formula & space group & method & result \\
\hline
Ag$_2$HfS$_2$Se & C2/m & HSE06 hybrid DFT & mean distance from Se to its 6 nearest neighbours 2.876 Å \\
Y$_5$AgSe$_4$ & C2/m & r2SCAN meta-GGA & mean distance from Se to its 6 nearest neighbours 2.907 Å \\
Ca2LaInSe2S2 & P2/m & r2SCAN meta-GGA & mean distance from Se to its 6 nearest neighbours 3.007 Å; mean distance from S to its 6 nearest neighbours 3.006 Å \\
Pb$_2$SnTeSe$_2$ & Cm & HSE06 hybrid DFT & mean distance from Se to its 6 nearest neighbours 3.116 Å; mean distance from Te to its 6 nearest neighbours 3.198 Å \\
Sn$_5$CdTeSe$_5$ & Cm & r2SCAN meta-GGA & mean distance from Se to its 6 nearest neighbours 3.040 Å; mean distance from Te to its 6 nearest neighbours 3.127 Å \\
NaAcPb2Se3S & Imm2 & HSE06 hybrid DFT & mean distance from Se to its 6 nearest neighbours 3.076 Å \\
Pb$_2$SnSe$_3$ & C2/m & HSE06 hybrid DFT & mean distance from Se to its 6 nearest neighbours 3.060 Å \\
Mg$_2$Cd$_4$S$_2$TeSe$_3$ & C2 & r2SCAN meta-GGA & mean distance from Se to its 6 nearest neighbours 2.819 Å; mean distance from Te to its 6 nearest neighbours 2.934 Å \\
Sn$_6$Se$_5$ & C2/m & r2SCAN meta-GGA & mean distance from Se to its 6 nearest neighbours 3.009 Å \\
Ga12TeSe5S4 & P2/m & DFT (PBEsol) & mean distance from Se to its 6 nearest neighbours 2.721 Å; mean distance from Te to its 6 nearest neighbours 2.808 Å \\
Ca$_2$LaInSe$_4$ & P2/m & r2SCAN meta-GGA & mean distance from Se to its 6 nearest neighbours 3.062 Å \\
Nb$_{10}$SeO$_3$ & Amm2 & r²SCAN+D3(BJ) & mean distance from Se to its 6 nearest neighbours 2.837 Å \\
In3Bi3Te2Se4 & P1 & DFT (PBEsol) & mean distance from Se to its 6 nearest neighbours 3.107 Å \\
VSeSH & Pm & r²SCAN+D3(BJ) & mean distance from Se to its 6 nearest neighbours 2.503 Å; mean distance from S to its 6 nearest neighbours 2.393 Å \\
Ga$_{12}$Te$_5$SeS$_4$ & P2/m & DFT (PBEsol) & mean distance from Se to its 6 nearest neighbours 2.763 Å; mean distance from Te to its 6 nearest neighbours 2.860 Å \\
MgPb$_7$Se$_4$S$_4$ & Cm & r2SCAN meta-GGA & mean distance from Se to its 6 nearest neighbours 3.019 Å; mean distance from S to its 6 nearest neighbours 2.996 Å \\
Sc$_8$C$_2$N$_2$Se$_3$S & C2/m & r2SCAN meta-GGA & mean distance from Se to its 6 nearest neighbours 2.706 Å; mean distance from S to its 6 nearest neighbours 2.682 Å \\
Cd5STe2Se2 & C2/m & r2SCAN meta-GGA & mean distance from Se to its 6 nearest neighbours 2.891 Å; mean distance from Te to its 6 nearest neighbours 2.994 Å \\